Computed values

formula, symmetry, case, experiment, method, remark, result
titanium zinc antimonide Ti5ZnSb2, "I4/mcm, tetragonal", "(101) face, 4.6 Å thick", -, HSE06, -, calculated band gap 0.0 eV
Sb1 Sc4 Te3, "Cmmm, orthorhombic", "neutral scandium vacancy defect (v_Sc) (next to 1 Sb and 5 Te), supercell of 32 atoms", -, HSE12s, -, density of states within about 0.4 eV of the Fermi level 0.473 states/eV per atom
Ti-V compound TiV2, "I4/mmm, tetragonal", "(110) face, 6.4 Å thick", -, BEEF-vdW, -, work function 4.8 eV
orthorhombic BaSi2, -, -, band gap = 1.3 eV, MS0, -, calculated widest gap near the Fermi level 1.247 eV; calculated gap between filled and empty levels 1.247 eV
As5 Sc6 Se1, "C2/m, monoclinic", -, -, r2SCAN, -, formation energy -1.7 eV per atom
As1 Ga4 P1 Sb2, "P-1, triclinic", -, -, vdW-DF2, doubtful: it includes the strain energy of another functional's geometry, energy of mixing from Ga2PSb and Ga2AsSb in the C2/m structure 4.750 meV/atom
hexagonal Ni3In (0001) surface, -, 10.4 Å thick, -, optB88-vdW, -, work function 4.7 eV
Sn2Ge3, Cm, "Si substituting for Sn (next to 3 Ge and 1 Sn), 1 in 12", -, LDA, -, density of states within about 0.4 eV of the Fermi level 0.087 states/eV per atom
sodium uranium oxide Na4UO5, "I4/m, tetragonal", "(001) face, 4.6 Å thick", -, PBEsol, -, ionization potential 4.3 eV
Nb-Pt-Sn compound NbPt6Sn, "P4/mmm, tetragonal", "neutral interstitial hydrogen (H_i), 32-atom simulation cell, with respect to the elemental phases", -, PBEsol, -, formation energy 0.8 eV
As1 P1 U1 (100) surface, "P4/nmm, tetragonal", 3.8 Å thick, -, PBEsol, -, electron affinity 5.0 eV
ZrTi4Co, P4/mmm, "(110) surface, 6.3 Å film", -, r2SCAN, doubtful, surface energy 1.8 J/m²